Simulation summary

Formula, Symmetry, Case, Theory, Remark, Result, measured
scandium indium gallium nitride Sc3InGaN5, "R3m, No. 160", "neutral scandium monovacancy (VSc) (site 2 of 3), 40-atom cell", r2SCAN, -, mean outward displacement of first-shell atoms from the defect site 0.130 Å; maximum atomic displacement in the host lattice 0.134 Å, -
Ca-Mg-Y compound Ca5Mg4Y, "P4/mmm, No. 123", "(101) face, 11.4 Å film", HSE06, -, calculated E_gap 0.00 eV, -
Rh-Pt-Pd compound RhPt5Pd4, "P4/mmm, No. 123", "(110) face, 3.9 Å film", r2SCAN, -, E_vac − E_F 5.47 eV, -
Ca2PN3, Cmce, "(001) surface, 11.2 Å film", PBEsol, -, surface energy σ 1.21 J/m², -
Mg-Hf-Pt compound Mg2Hf2Pt3, "R-3m, No. 166", -, HISS, -, density of electronic states g(E) within roughly 0.4 eV on either side of the Fermi level 0.315 states/eV per atom, -
indium selenide In2Se, "P-3m1, No. 164", "(10-10) face, 10.5 Å film", HSE06, doubtful: it includes the strain energy of another functional's geometry, surface energy σ 0.17 J/m², -
Mo-Mn-Ga compound MoMn2Ga, "Fm-3m, No. 225", "(110) face, 6.2 Å film", PBEsol+DMFT, -, largest paramagnetic-state d-shell local moment at long times 3.436 μB; largest instantaneous d-shell magnetic moment 3.617 μB, -
Ba-Ag-In compound BaAg3In4, "P4/mmm, No. 123", "cesium atom occupying a barium lattice site (CsBa), 1 in 4", WC, doubtful: it includes the strain energy of another functional's geometry, substitution energy E_sub 1.63 eV, -
Ru-Rh-Al compound Ru5Rh2Al7, "P2/m, No. 10", "silicon atom occupying an aluminum lattice site (SiAl) (site 3 of 4), 1 in 14", HSE06, -, substitution energy E_sub -0.45 eV, -
Tl2LiAgIBrCl2, "Pmm2, No. 25", -, WC, -, calculated E_gap 1.92 eV, -
WMoS3Se, P-3m1, "I substituting for Se, 1 in 6", rVV10, "doubtful: the moment doesn't fit the electron count, so bands are partly filled on this k-mesh", net spin magnetization integrated over the cell 0.625 μB; max. atomic spin moment m_s 0.126 μB, -
Cs2SnBr2Cl4, I4/mmm, "Te substituting for Br, 1 in 8", r2SCAN+D3(BJ), doubtful: it includes the strain energy of another functional's geometry, substitution energy E_sub 2.90 eV, -
Sc2CrC2, C2/m, "(001) surface, 16.5 Å film", HSE06, -, calculated E_gap 0.00 eV, -
L21 HoAu2In, -, -, r2SCAN, doubtful: the cell isn't fully relaxed, magnetic moment 0.99 μB per atom, -
RuPt2NiAl4, I4/mmm, "Co substituting for Ni, 1 in 4", SOGGA, -, density of electronic states g(E) within roughly 0.4 eV on either side of the Fermi level 0.342 states/eV per atom, -
(111) L12 ZrAl3 surface, "Pm-3m, No. 221", 9.4 Å film, r2SCAN, -, E_vac − E_F 4.44 eV, "ZrAl3 (phase not stated): work function = 3.31 eV (1400 K, approximate)"
rubidium rhenium iodide Rb2ReI6, "Fm-3m, No. 225", -, r2SCAN+SOC, not the ground state, m_h* (harmonic average over directions) 0.970 m_e; max. atomic spin moment m_s 2.438 μB; maximum magnitude of the site-projected orbital moment 0.094 μB, -
francium tin arsenide FrSnAs, "P6_3mc, No. 186", "(10-10) face, 3.7 Å film", HISS+SOC, -, ionization potential 3.88 eV, -
La-Ni-Rh-Sn compound LaNiRhSn2, "P4/nmm, No. 129", "neutral rhodium monovacancy (VRh), 30-atom cell", r2SCAN+rVV10, -, density of electronic states g(E) within roughly 0.4 eV on either side of the Fermi level 0.550 states/eV per atom, -
Ba2Sr6Au, Fm-3m, "(111) surface, 7.0 Å film", r2SCAN, -, surface energy σ 0.32 J/m², -
Ba-Mg-Au-Ga compound BaMgAuGa2, "Imm2, No. 44", -, optB88-vdW, doubtful: it includes the strain energy of another functional's geometry, formation energy from the elements -0.56 eV per atom, -
Fe-Pt-Ni compound Fe4Pt5Ni, "P4/mmm, No. 123", "(101) face, 10.6 Å film", HISS, -, calculated E_gap 0.00 eV, -
Mn3Pt, Pm-3m, "(311) surface, 6.5 Å film", HSEsol, doubtful: it includes the strain energy of another functional's geometry, surface energy σ 0.33 J/m², -
rhombohedral Bi2Se3, -, "scandium atom occupying a bismuth lattice site (ScBi), 1 in 14", HSE06, doubtful: it includes the strain energy of another functional's geometry, substitution energy E_sub -3.78 eV, -